AgCu2Pt [Ama2] by PBEsol => resistivity ρ at 300 K 3.8 μΩ-cm
Mn2CoZn [P4mm] by PBEsol (remark: doubtful: two programs disagree under PBEsol) => lowest zone-centre optic mode frequency (negative when imaginary) 167.1 cm⁻¹